When Mo substituting for Re in TiReSi in P31m (1 in 9) is calculated with PET-OMat-S (machine-learned potential), the substitution energy is 0.22 eV. We ran GGA-PBE on Pt incorporated on the Ru sublattice (Pt_Ru) in RuNiSi4 in P4/mmm (1 of 4 replaced) and found that its substitution energy is -0.57 eV. We ran GGA-PBEsol on Nb substituting for Ti (site 1 of 2) in ZrTi3O8 in C222 (1 in 9) (remark: doubtful: it includes the strain energy of another functional's geometry) and found that its substitution energy is 1.54 eV. We ran GGA-PBEsol on C incorporated on the N sublattice (C_N) in Ga2NAs in R3m (1 of 7 replaced) and found that its substitution energy is 1.14 eV.